Formula  Space group  System  Theory  Result
AlSi₇C₇N  R3m  carriers: electrons  PBEsol, with HSE06's band energies  acoustic-phonon resistivity share ρac/ρ for electrons (nearest 5%) 10 %; conduction-band density-of-states mass from the HSE06 band structure 0.30 m_0
AgZn₂InSe₄  I4̄2m  carriers: electrons  PBEsol, with HSE06's band energies  acoustic-phonon resistivity share ρac/ρ for electrons (nearest 5%) 0.00 %; conduction-band density-of-states mass from the HSE06 band structure 0.12 m_0
TlErSe2  R-3m  -  PBEsol, with HSE06's band energies  acoustic-phonon resistivity share ρac/ρ for electrons (nearest 5%) 10 %; electron transport lifetime τtr 9 fs; mobility of electrons along the most favourable axis, calculated with full matrix elements 22 cm2/V·s; magnitude of the Seebeck coefficient at an electron concentration of 10¹⁸ cm⁻³ in that model 580 μV/K; conduction-band density-of-states mass from the HSE06 band structure 2.57 m_0; electron mobility perpendicular to the c axis in a tetragonal, trigonal or hexagonal crystal 18 cm2/V·s
delafossite copper indium oxide  R3̄m  carriers: electrons  PBEsol, with HSE06's band energies  acoustic-phonon resistivity share ρac/ρ for electrons (nearest 5%) 0.00 %; conduction-band density-of-states mass from the HSE06 band structure 0.46 m_0
AgZn₂GaSe₄  I4̄  carriers: electrons  PBEsol, with HSE06's band energies  acoustic-phonon resistivity share ρac/ρ for electrons (nearest 5%) 0.00 %; conduction-band density-of-states mass from the HSE06 band structure 0.13 m_0
sodium indate  R3̄m  carriers: electrons  PBEsol, with HSE06's band energies  acoustic-phonon resistivity share ρac/ρ for electrons (nearest 5%) 0.00 %; conduction-band density-of-states mass from the HSE06 band structure 0.31 m_0
WSe2  R3m  carriers: electrons  PBEsol, with HSE06's band energies  acoustic-phonon resistivity share ρac/ρ for electrons (nearest 5%) 45 %; conduction-band density-of-states mass from the HSE06 band structure 0.89 m_0
4H-carborundum  P6₃mc  -  PBEsol, with HSE06's band energies  acoustic-phonon resistivity share ρac/ρ for electrons (nearest 5%) 20 %; electron transport lifetime τtr 250 fs; mobility of electrons along the most favourable axis, calculated with full matrix elements 1400 cm2/V·s; magnitude of the Seebeck coefficient at an electron concentration of 10¹⁸ cm⁻³ in that model 400 μV/K; conduction-band density-of-states mass from the HSE06 band structure 0.76 m_0; electron mobility perpendicular to the c axis in a tetragonal, trigonal or hexagonal crystal 1200 cm2/V·s